{"compound": "GaF3(01-12) at its sixfold site", "system": "ligand transfer F* + Hacac → acac* + HF, which hands acac to a top Ga atom (originally bonded to 6 F), 2.01 nm² cell", "method": "HSE06-D3(BJ)//r²SCAN+rVV10", "remark": "not checked against measurements", "adsorption energy of the unreacted molecule (negative = exothermic) [eV]": -2.02, "energy of reaction between the separated reactants and the separated products [eV]": -1.16}
{"compound": "amorphous In-Zn-O with In:Zn = 1:1", "system": "O atom (bonded to 1 In and 3 Zn; 3.53 Å from the defect) at an O vacancy (charge +2; the missing O was bonded to 2 In and 2 Zn; nearest metals Zn at 2.1 Å, Zn at 2.2 Å, In at 2.3 Å, In at 2.8 Å and In at 3.3 Å)", "method": "LAK on r²SCAN geometries", "remark": "such values missed their lab check; a learned potential made the glass", "oxygen-17 quadrupolar coupling C_Q [MHz]": -1.03}
{"compound": "tetragonal TiSrO3", "system": "missing oxygen atom next to a magnesium substitutional on titanium (v_{O}–Mg_{Ti}), charge +1, spin 1/2, on the O site with 4 Sr and 2 Ti at a mean 2.49 Å, about C1 symmetry, nucleus: Sr with 12 O at 2.63 to 2.93 Å, 2.89 Å from the atom with the most spin", "method": "DD-PBE0 on HSE06 geometries", "remark": "this charge is never the stable one; some of the distortion may be the host's own; the sign means little, as η is near 1", "electric quadrupole coupling constant of strontium-87 [MHz]": 21.2}
{"compound": "aqueous Si(OH)-CH2 at a corner of the cage Si4(CH2)6, whose other corners bear H", "system": "before any attack on the bond shown by the dash", "method": "ωB97M-V/SMD//B3LYP-D4", "Wiberg bond index of the Si–C bond to the leaving group": 0.82, "partial charge on the central Si from IAO population analysis [e]": 1.58, "net atomic charge of the leaving C from IAO population analysis [e]": -1.10, "orbital energy of the HOMO [eV]": -9.589, "energy of the lowest unoccupied molecular orbital (which may be diffuse) [eV]": 0.793}
{"compound": "β-Si3N4(0001) with surface group densities of 6.0 nm⁻² for OH and 6.0 nm⁻² for NH", "system": "etch step (*N)2(*NH)Si(OH) + HF(g) + H2O(g) → (*N)(*NH)SiF(OH) + *NH + H2O(g) (HF breaking the Si-N back bond (to *N), with H2O as the proton's relay), cell area 1.50 nm²", "method": "RPBE//r²SCAN+rVV10", "remark": "r2SCAN+rVV10 missed its lab check on barriers; a higher saddle may lie on the way; the saddle covers only a later part of the step; the surface is metastable, as it has a lower form", "E_act (adsorbed reactants → TS) [eV]": 1.47, "ΔETS vs. isolated reactants [eV]": 0.88, "overall activation energy (maximum energy rise from any state to any later state, desorption included) [eV]": 1.47}
{"compound": "polar o-phase (Pca21) HfO2 (100) film with 6 layers of metal ions and vacuum on both sides", "system": "c as the polar axis, unpassivated", "method": "HSE06 on r²SCAN+rVV10 geometries", "remark": "not checked against measurements; it may have no barrier to the lower form; only metastable", "surface formation energy (mean of both faces) [J/m^2]": 1.52, "E_rel (reference: bulk monoclinic P21/c) [meV per cation]": 473.2, "magnitude of the vacuum-level offset between the two faces [eV]": 0.00}
{"compound": "aqueous cleavage of the Si-H bond of SiH(CH3)2-H (a cluster model of hydrogen-rich SiC or SiCO) by HF", "system": "reactants plus 3 explicit H2O, etchant conc. 1 M, direct non-adduct route", "method": "ωB97M-V/SMD//B3LYP-D4", "remark": "this method missed its lab check", "reactant-complex free energy at 25 °C, referenced to the free reactants [kJ mol⁻¹]": 31.4, "Gibbs free energy of activation for Si–F bond formation, Si–H bond cleavage and 4 H transfers at 25 °C relative to the separated reactants [kJ mol⁻¹]": 107.1, "Gibbs free energy of the product complex relative to the separated reactants at 25 °C [kJ mol⁻¹]": -65.4}
{"compound": "gaseous SbH2(OSiMe3)", "system": "name: dihydrido(trimethylsiloxo)antimony", "method": "binary-encounter-Bethe (BEB) theory on G0W0 levels//ωB97X-D3(BJ)", "remark": "not checked against measurements", "electron energy at the ionization cross section maximum [eV]": 68}
{"compound": "an O vacancy with added N near the interface of Al2O3 on Si(001)", "system": "0.2 Å into the amorphous Al2O3 from interface 1, the upper (001) face of Si against Al2O3", "method": "HSE", "remark": "one site in one model; this method missed its lab check", "ε(0/-1) − E_VBM, Si [eV]": 0.16}
{"compound": "monoclinic P21/c Hf0.5Zr0.5O2 co-doped with Mg (6.25%) and Nb (12.5%) on the cation sublattice", "system": "fully relaxed, single Hf13Zr13Nb4Mg2O64 SQS", "method": "GGA-PBEsol", "remark": "not checked against measurements", "average high-frequency dielectric constant ε∞": 5.26}
{"compound": "wurtzite AlN", "space_group": "P6_3mc", "system": "lithium substitutional on aluminum (Li_{Al}), total magnetic moment 3 μB for q = +1 and 2 μB for q = 0, metastable configuration at q = 0", "method": "DD-r²SCAN + one-dimensional multiphonon theory with HSE06 coupling", "remark": "the spin is unsure; the carrier changes its orbital on the way; from an extrapolated curve; such values missed their lab check badly, and real capture can be far faster", "direct multiphonon hole capture cross-section at 300 K, charge state 0 [cm²]": 1.2e-14}
{"compound": "(101)-oriented alpha-cristobalite SiO2 with 4.9 Q3 Si-OH surface sites per nm²", "system": "band of the symmetric C-H stretch of CH2 bonded to C and O (the higher in wavenumber of 2 such; one mode per cell) at the reacting site after the step O-HfCl3* + glycol → O-HfCl2(OCH2CH2OH)* + HCl (earlier: HfCl4 binds at O-H and loses Cl as HCl), 1.6 nm² surface cell", "method": "rev-vdW-DF2", "remark": "such values missed their lab check in r2SCAN+rVV10; the product may have lower forms", "harmonic normal-mode frequency [cm^-1]": 2948}